Q: What does rev-vdW-DF2 give for Si$_{4}$As$_{7}$N [#146] (remark: doubtful: it includes the strain energy of another functional's geometry)?
A: The energy of formation is 0.11 eV per atom.

Q: What does optB88-vdW give for Cu$_{2}$CaO$_{3}$ [#59]?
A: The energy of formation is -1.65 eV per atom.

Q: What does GGA-PBEsol give for ScAl4N5 [I-4m2]?
A: The energy of formation is -1.49 eV per atom.

Task: estimate the GGA-PBEsol result for Rb2KAt3 [P-3m1].
Answer: energy of formation -1.44 eV per atom